[DFT (PBEsol)] WGeSi (Fdd2, #43): computed energy gap = 0.00 eV
[DFT (r2SCAN)] Zr2RuIn intermetallic (P4/mmm, #123), at 16 GPa: unit-cell edge length a = 3.085 Å, length of lattice vector c = 7.549 Å, D_calc = 9.205 g/cm³, mean nearest-neighbour distance = 2.810 Å, minimum first-shell coordination distance d_min of Ru = 2.730 Å, distance from ruthenium to the furthest atom in its first coordination sphere = 2.730 Å